DFT results

Formula & System & Functional & Remark & ¹⁷O quadrupole coupling C_Q (eQV_zz/h) [MHz] \\
\hline
amorphous In-Ga mixed oxide with a molar In-to-Ga ratio of 2:1 & O atom (bonded to 3 In and 1 Ga; 2.64 Å from the defect) at an O vacancy holding two H (charge +2; as one H on metal and a hydroxyl; the missing O was bonded to 1 In and 2 Ga; nearest metals Ga at 2.0 Å, Ga at 2.1 Å, In at 2.4 Å, In at 3.0 Å and Ga at 3.7 Å) & LAK on r²SCAN geometries & such values missed their lab check; a learned potential made the glass; the sign means little, as η is near 1 & 1.66 \\
amorphous multicomponent oxide with In, Ga and Zn cations in a mole ratio of 1:2:1 & O atom (bonded to 1 In, 1 Ga and 1 Zn at 1.84 to 2.13 Å), defect-free, quenched sample 5 & r²SCAN with semicore states & such values missed their lab check; a learned potential made the glass & 4.69 \\